First-principles data

| Compound | Space group | Case | Functional | Remark | ΔEf [eV] |
|---|---|---|---|---|---|
| Hf3ZrN | #221 | Zr_{Hf}[0], 35-atom cell, from the pure elements | r2SCAN+SOC | doubtful: it includes the strain energy of another functional's geometry | -0.1 |
| ZrVNi | Amm2 | neutral Ni vacancy (next to 2 Ni, 4 V and 6 Zr), 36-atom cell, from the pure elements | PBEsol | - | 3.0 |
| Ta2NbWCo8 | #156 | Nb_{Ta}[0] (next to 12 Co, 3 Ta and 1 W), 36-atom cell, from the pure elements | r2SCAN | - | 0.1 |
| In3Ga4AsSb6 | #1 | Ga_{In}[0] (site 3 of 3), 28-atom cell, from the pure elements | r2SCAN | - | 0.0 |
| LaY2Cu2Al7 | #12 | La_{Al}[0] (6-fold site), 36-atom cell, from the pure elements | PET-OMat-S (machine-learned potential) | - | 2.9 |
| In2Ga2SSe3 | #1 | V_{Se}[0] (site 4 of 6), 32-atom cell, from the pure elements | MACE-MPA-0+D3(BJ) (machine-learned potential) | - | 2.5 |
| Fe2RhAu | P4/mmm | neutral Fe-on-Rh antisite, 32-atom cell, from the pure elements | HSE06 | doubtful: it includes the strain energy of another functional's geometry | 0.8 |
| Pb4SeTe3 | #6 | Se_{Te}[0] (site 2 of 3), 32-atom cell, from the pure elements | r2SCAN | - | -0.3 |
| W2Mo2GeSi7 | #8 | V_{W}[0] (next to 2 Ge and 8 Si), 36-atom cell, from the pure elements | PBEsol | - | 2.9 |
| BaPdGeSi2 | #107 | V_{Pd}[0], 45-atom cell, from the pure elements | r2SCAN-L | doubtful: it includes the strain energy of another functional's geometry | 2.5 |
| TaVPt6 | #123 | Ta_{Pt}[0] (next to 8 Pt and 4 V), 32-atom cell, from the pure elements | r2SCAN | doubtful | 0.3 |
| ScCu4Al | #216 | Cu_{Sc}[0], 24-atom cell, from the pure elements | MS-PBEl | doubtful: it includes the strain energy of another functional's geometry | 1.9 |
| NaSrTa2O6 | #65 | V_{O}[0] (site 1 of 3), 30-atom cell, from the pure elements | SevenNet-l3i5 (machine-learned potential) | - | 6.0 |
| TaNb2MoS8 | #8 | Ta_{i}[0], 24-atom cell, from the pure elements | r2SCAN+D3(BJ) | doubtful: the cells may differ in a second way, such as a distortion that only some of them made, so their differences needn't come from the stated change | -2.6 |
| Ta2Pd9Te | #123 | Pd_{Ta}[0], 24-atom cell, from the pure elements | PBEsol | - | 1.1 |
| InAl2N3 | #44 | V_{N}[0] (next to 2 Al), 54-atom cell, from the pure elements | r2SCAN | - | 3.4 |
| BaSrAl4O8 | #44 | O_{i}[0], 28-atom cell, from the pure elements | r2SCAN | - | 1.3 |
| Cs2Li2ZrSe4 | C222 | neutral Li vacancy (site 2 of 2), 36-atom cell, from the pure elements | HSE06 | doubtful: it includes the strain energy of another functional's geometry | 3.6 |
| Nb6WC2N5 | P1 | neutral N-on-C antisite (next to 6 Nb), 28-atom cell, from the pure elements | PET-MAD-S 1.6 (machine-learned potential) | - | -1.6 |
| RbC | #62 | V_{C}[0] (5-fold site), 32-atom cell, Rb-rich | PBEsol | - | 4.1 |
| MnFe3B4 | #25 | Mn_{Fe}[0] (site 2 of 3), 32-atom cell, from the pure elements | r2SCAN+rVV10 | doubtful: it includes the strain energy of another functional's geometry | -0.6 |
| FeCo4Al5 | #123 | V_{Co}[0] (site 1 of 2), 40-atom cell, from the pure elements | PBEsol | - | 1.4 |
| SnGe13 | R3m | neutral H interstitial, 42-atom cell, Sn-rich | OFR2 | doubtful: it includes the strain energy of another functional's geometry | 1.5 |
| Sr2Ga2Ge | #12 | Sr_{i}[0], 30-atom cell, from the pure elements | LDA | doubtful: it includes the strain energy of another functional's geometry | 0.9 |
| Fe4Pt3Ni9 | #65 | V_{Pt}[0] (site 1 of 2), 32-atom cell, from the pure elements | r2SCAN+rVV10 | doubtful: it includes the strain energy of another functional's geometry | 2.5 |
| Ca6ZnAl | C2/m | neutral Ca vacancy (12-fold site), 32-atom cell, from the pure elements | WC | doubtful: it includes the strain energy of another functional's geometry | 1.6 |
| Ag2CoSn3Se8 | #166 | V_{Sn}[0], 28-atom cell, from the pure elements | LDA | doubtful: it includes the strain energy of another functional's geometry | 3.0 |
| Rh2NiInB | #123 | V_{In}[0], 30-atom cell, from the pure elements | LDA | doubtful: it includes the strain energy of another functional's geometry | 4.3 |
| Ba3ZrCr2O9 | #164 | V_{Cr}[0], 30-atom cell, from the pure elements | PBEsol | - | 6.3 |
| Ti4InSbN2 | P-6m2 | neutral In-on-Sb antisite, 32-atom cell, from the pure elements | PBEsol | - | 0.1 |
| Sr2PdAg | #11 | O_{i}[0], 32-atom cell, from the pure elements | r2SCAN | - | -4.2 |
| TaTi2SnSe8 | #156 | V_{Se}[0] (site 2 of 8), 36-atom cell, from the pure elements | HSE06+D3(BJ) | doubtful: it includes the strain energy of another functional's geometry | 1.6 |